1. Cu_Ga-H complex near the a-Al₂O₃/a-InGaZnO₄ interface, a-InGaZnO₄ side of interface 1, d = 1.9 Å: r²SCAN (remark: one site in one model; a metastable level in HSE06; the glass itself may hold the carrier; includes a wider rearrangement of the stack; its depth differs with its charge; the same calculation in HSE06 missed its lab check) (+3/+2) charge transition level above the VBM of amorphous InGaZnO₄ 0.61 eV
2. amorphous mixed oxide of indium, gallium and zinc in the atomic proportions 3:2:1, O atom (neighbours Zn at 1.99 Å (which has 4 O), In at 2.16 Å (5 O), In at 2.17 Å (6 O), In at 2.46 Å (3 O); 2.4 Å from the defect) at an O vacancy (charge 0; the missing O was bonded to 3 In and 1 Ga; nearest metals In at 1.4 Å, Ga at 2.1 Å, In at 2.3 Å, In at 2.6 Å and Zn at 3.3 Å): r²SCAN (remark: such values missed their lab check; a learned potential made the glass; it may ionize in a larger cell; the sign means little, as η is near 1) C_Q(¹⁷O) -2.19 MHz, asymmetry η_Q of the quadrupole coupling tensor 0.97
3. H₂ adsorbed on the (211) face of rhodium already covered with 2.2 cyclopentadienyl ligands per square nanometer, surface cell area 1.78 nm²: rev-vdW-DF2 (remark: this method missed its lab check on clean surfaces; the layer rearranges into a higher form than its reference, and a lower one may exist; it may split as it lands; the clean surface's cell may differ in width) change in E_ads with respect to the pristine surface (positive = less strongly bound) 0.40 eV
4. amorphous InGaZnO4 (cooled at 270 K/ps), O atom (bonded to 2 Ga and 1 Zn; 3.02 Å from the defect) at an O vacancy holding one H (charge +1; as H on metal; the missing O was bonded to 2 In and 2 Ga; nearest metals Ga at 1.8 Å, In at 2.1 Å, Ga at 2.3 Å, In at 2.5 Å and In at 3.6 Å): r²SCAN (remark: such values missed their lab check; a learned potential made the glass) C_Q(¹⁷O) 5.04 MHz, asymmetry η_Q of the quadrupole coupling tensor 0.84
5. amorphous mixed oxide of indium, gallium and zinc in the atomic proportions 5:1:6, Zn atom (bonded to 4 O at 1.92 to 2.00 Å), no defects, quench #2: LAK on r2SCAN geometries (remark: such values missed their lab check; a learned potential made the glass) C_Q(⁶⁷Zn) 10.1 MHz
6. uncovered (0001) face of cobalt, O atom (bonded to C, and to Co of the surface; one of 3 alike) of intact adsorbed Mo(CO)6, 1.19 nm⁻² coverage: r2SCAN on r2SCAN+rVV10 geometries (remark: at best metastable, as a reacted form is lower) ground-state QTAIM charge of O -1.13 e, Bader charge of O with the core hole (hole charge included) -0.77 e, extra electrons in the adsorbate's Bader volumes with the core hole relative to the ground state (overestimate of charge transfer) 0.91, range (max − min) of O 1s shifts over like atoms in the initial-state approximation 0.34 eV
7. fluorinated α-Al₂O₃(0001) with 15.3 F/nm², ligand transfer F* + CCl4 → Cl* + CFCl3, which hands Cl to a top Al atom (originally bonded to 3 O and 3 F), 1.37 nm² surface cell: rev-vdW-DF2//r2SCAN+rVV10 (remark: r2SCAN+rVV10 missed its lab check on barriers; a lower path may exist; a surface atom is also pulled from its site; the product has a lower form) max_(i<j) (E_j − E_i) along the reaction path, including desorption 2.58 eV
8. O solute atom at the [11̄0]-axis Σ11 symmetric tilt CSL boundary on the (332) plane of fcc Cu, solute coverage of one atom per 1.20 nm²: RPBE (remark: only its sign in r2SCAN was checked against measurements) Rice-Wang strengthening energy per solute atom (positive = strengthening, negative = embrittling), solute in its most stable site on either fracture surface -1.25 eV
9. amorphous mixed oxide of indium, gallium and zinc in the atomic proportions 2:1:1, O atom (bonded to 3 In; 3.16 Å from the defect) at an O vacancy holding one H (charge -1; as H on metal; the missing O was bonded to 2 In and 1 Ga; nearest metals In at 1.9 Å, Ga at 2.1 Å, In at 2.3 Å, Zn at 2.7 Å and Zn at 3.2 Å): r²SCAN (remark: such values missed their lab check; a learned potential made the glass; it may ionize in a larger cell; metals trap two of the electrons, and in HSE06 such forms are almost never as stable as charge +1) C_Q(¹⁷O) 5.49 MHz, asymmetry η_Q of the quadrupole coupling tensor 0.07
10. gas-phase dissociative ionization e⁻ + ZnMe(OSiMe3) → ZnMe + OSiMe3⁺ (rearranged) + 2 e⁻: PBE0-D3(BJ)//ωB97X-D3(BJ) (remark: not checked against measurements) 0 K thermochemical threshold energy 10.45 eV
11. clean (0001) facet of Ru, reaction AlMe2(OiPr) → AlMe(OiPr)* + Me* (AlMe2(OiPr) = isopropoxodimethylaluminium) at a full inhibitor layer of bis(dimethylamino)dimethylsilane (bound by SiMe2(NMe2)2 → SiC6H17N2* + ½ H2; 1.9 per nm²), surface cell area 1.57 nm², p = 10 Pa: transition-state theory on optB88-vdW//r2SCAN+rVV10 (remark: not checked against measurements; from a constrained structure, not a true saddle; the inhibitors move aside, over an unknown barrier; the top may be a constrained point on the way into the layer; with estimated vibrations) activation energy for reaction out of the adsorbed state from the Arrhenius equation at 250 °C 0.83 eV, common logarithm of the forward reaction rate coefficient (per second, from the adsorbed state) at 250 °C 5.1, log k_b (base 10, backward reaction, s⁻¹) at 250 °C 8.3, log10 of the forward rate per site in s⁻¹ at 250 °C, ignoring the reverse reaction 2.0
12. the reaction SiHN(CH3)2* → SiN(CH3)2* + H* on Si-terminated PtSi(011) (axes b < a < c): r2SCAN+rVV10//rev-vdW-DF2 (remark: not checked against measurements) ΔE_r (each adsorbed species calculated separately) -0.13 eV
13. transition state for the gas-phase ligand-exchange reaction SiH₂I₂ + SiH₃N(CH₃)₂ → SiHI₂N(CH₃)₂ + SiH₄, singlet pathway: ωB97X-D3(BJ) forming Si–H bond length 1.65 Å, Mayer bond order of the developing silicon–hydrogen bond 0.52
14. a-Ta₂O₅ slab with 4.7 surface OH per nm², reaction O-H* + MoCl5 → O-MoCl4* + HCl at a full inhibitor layer of butanethiol (bound by BuSH + OH* → C4H9S* + H2O; 3.1 per nm²), 1.27 nm² supercell: HSE06-D3(BJ)//r2SCAN+rVV10 (remark: not checked against measurements; from a constrained structure, not a true saddle; one patch of a glass that a learned potential made; other bonds change too; the reference layer relaxed to a lower form; the slab has a lower form) TS energy relative to separated reactants -0.98 eV, E_TS(inhibited) − E_TS(uninhibited), each at its best site 1.47 eV
15. Mo self-diffusion along the Σ19 (116)[1-10] symmetric tilt grain boundary in bcc Mo: PBEsol (remark: the same calculation in r2SCAN missed its lab check) diffusion activation energy along [11̄0], including any defect formation 1.08 eV
16. the gas-phase ion-pair formation e⁻ + HfCp2(NH2)2 → HfCp(NH2)2⁺ + Cp⁻ + e⁻: ωB97M-V//ωB97X-D3(BJ) (remark: not checked against measurements) 0 K thermochemical threshold energy 7.72 eV
17. rutile SnO₂, Al_Sn center, +1 charge state, S = 1, near-C1 symmetry: HSE06 integrated spin density summed over all Al sites -0.01 electrons, integrated spin density summed over all O sites 2.04 electrons, integrated spin density summed over all Sn sites -0.03 electrons
18. Si dangling bond (backed by three N) with added S near the interface of SiO2 on Si3N4, a-Si₃N₄ side of interface 1, d = 2.0 Å: HSE06 (remark: one site in one model; shallow levels aren't counted; a lower structure may be missing; the passivant also bonds to other atoms) stable charge state at the VBM of amorphous Si₃N₄ 1 e, stable charge state at the CBM of amorphous Si₃N₄ -1 e
19. the gas-phase dissociative electron attachment e⁻ + CF3NF2 → CF3 + NF2⁻, parent molecule: pentafluoromethylamine: ωB97M-V//ωB97X-D3(BJ) (remark: not checked against measurements) 0 K thermochemical threshold energy 1.65 eV
20. calcium- and hafnium-codoped wurtzite AlN, with 8.33% and 8.33% of cation sites occupied, respectively, (0001)-oriented film at -3% biaxial strain, single Al₄₀Ca₄Hf₄N₄₈ special quasirandom structure: r²SCAN (remark: the same calculation in r2SCAN+rVV10 missed its lab check) piezoelectric coupling coefficient k_t^2 3.0 %
21. layered hexagonal (held flat) AlN with Sc on 12.5% of the cation sites, stress-free, one quasi-random Al42Sc6N48 cell: HSE06 on r2SCAN+rVV10 geometries (remark: this method missed its lab check) calculated band gap (counting any defect levels) 3.85 eV
22. OH adlayer on the Si-terminated ZrSi₂(021) surface (c < a < b), surface cell area 0.92 nm²: RPBE//rev-vdW-DF2 (remark: not checked against measurements; the surface itself rearranges; at best metastable in rev-vdW-DF2; may be far too high, as forms that rebuild the surface were set aside) integral formation energy per adsorbate at 17.5 nm⁻², H₂O(g)/H₂(g) references -0.51 eV
23. Sc_Al substitution at the Σ5 (310)[001] STGB in Cu3Au-type Al₃Sc, 0.95 solutes per nm² of boundary: RPBE (remark: not checked against measurements) E_seg at the most stable site vs. the same site type in bulk Al₃Sc (negative if bound) -1.14 eV
24. adsorbate-free Y₂O₃(111) (bixbyite), top Y atom (originally bonded to 5 O) carrying 3 Cl (the surface has 3 H on its O atoms), 1.94 nm² surface cell: r2SCAN+rVV10 (remark: a state may be metastable) Bader charge of the Y atom 2.14 e, Q_Bader(ligands, total) -2.39 e, displacement of the Y atom away from the surface 0.09 Å, length of the shortest bond between Y and a surface atom 2.07 Å, remaining surface coordination of the Y atom, ligands excluded 3